{"formula": "Sc3HgS", "sg": "Pnma", "xc": "r2SCAN+rVV10", "bulk modulus K [GPa]": 87}
{"formula": "KBaPSe4", "sg": "Pnma", "xc": "G0W0 from r2SCAN", "bandgap calculated with G0W0 [eV]": 2.89}
{"formula": "Bi2TiO5", "sg": "Cmc21", "xc": "r²SCAN", "electronic contribution to the dielectric constant from r2SCAN": 5.09}
{"formula": "Li2BaSnTe4", "sg": "I-42m", "xc": "r²SCAN", "ΔEf [eV per atom]": -1.08}
{"formula": "LaHfN2 (10-14) surface", "sg": "R-3m", "xc": "r²SCAN", "work function φ [eV]": 1.71}
{"formula": "Er3CuAl3Ge2 (10-10) surface", "sg": "P-62m", "xc": "r²SCAN", "surface energy [J m⁻²]": 1.22}
{"formula": "Ge2As2Te5", "sg": "P-3m1", "xc": "r2SCAN+rVV10", "elastic shear modulus [GPa]": 29, "E-modulus [GPa]": 70}
{"formula": "MgBe7Sn8Sb16", "sg": "I-4", "xc": "HSEsol", "magnetic moment per atom [Bohr magnetons per atom]": 0.00}
{"formula": "Ba2CaP2", "sg": "Ibam", "xc": "r2SCAN+rVV10", "Eb (hydrogenic acceptor) [meV]": 18.0, "aB* of a hydrogen-like acceptor [angstrom]": 18.6, "ionisation energy of a hydrogen-like donor [meV]": 14.1, "orbit radius of a donor electron in the hydrogenic model [angstrom]": 24.2, "total (electronic + ionic) dielectric constant ε0 for screening of a point charge": 21.6}
{"formula": "CaNi2Ge2", "sg": "I4/mmm", "xc": "r²SCAN", "ΔEf [eV per atom]": -0.56}
{"formula": "La3Pt4Zn4", "sg": "Immm", "xc": "r2SCAN+rVV10", "elastic shear modulus [GPa]": 27, "E-modulus [GPa]": 74}
{"formula": "TaAl15C8", "sg": "P3m1", "xc": "r2SCANh", "ΔEf [eV per atom]": -0.01}
{"formula": "Ga2MoO6", "sg": "Pbcn", "xc": "HSE06", "computed band gap [eV]": 3.12}
{"formula": "ScRhGe", "sg": "Pnma", "case": "(210) surface", "xc": "r2SCAN+rVV10", "surface energy [J m⁻²]": 1.90}
{"formula": "GdSbBr6", "sg": "C2", "xc": "r2SCAN+rVV10", "elastic shear modulus [GPa]": 6, "E-modulus [GPa]": 16}
{"formula": "BiIn(BO3)2", "sg": "C2", "case": "element: B", "xc": "r²SCAN", "avg. screening shift (B 1s) [eV]": 2.79}
{"formula": "U2PdC2", "sg": "I4/mmm", "xc": "r2SCAN+rVV10", "cell volume per atom [Å^3/atom]": 15.7}
{"formula": "PbCuO2Cl", "sg": "Cmcm", "xc": "r2SCAN+rVV10", "ΔEf [eV per atom]": -1.07}
{"formula": "Th5Pd2", "sg": "C2/c", "xc": "r²SCAN", "elastic shear modulus [GPa]": 21, "E-modulus [GPa]": 57}
{"formula": "Li2Rh2C", "sg": "P4/mmm", "xc": "r²SCAN", "density [g/cm^3]": 6.05, "energy relative to the most stable decomposition products [meV/atom]": -38, "atomization energy per atom [eV per atom]": 4.51, "N(EF) [per eV per atom]": 0.39}
{"formula": "CaLaGa3O7", "sg": "Cmm2", "xc": "an estimate of Ce³⁺'s light (r2SCAN+U ΔSCF and a learned potential's force constants)", "estimated Ce³⁺ Stokes shift [eV]": 0.35, "est. emission FWHM per band (Ce³⁺ doublet, 300 K) [meV]": 241}
{"formula": "BaLaSi2", "sg": "Cmcm", "xc": "r²SCAN", "average energy of a set of vacancies [eV]": 1.62}
{"formula": "Pd3Ag5 (10-11) surface", "sg": "R-3m", "xc": "r²SCAN", "surface energy [J m⁻²]": 1.11}
{"formula": "MnP-type iridium monosilicide", "xc": "r²SCAN", "elastic shear modulus [GPa]": 96, "E-modulus [GPa]": 252}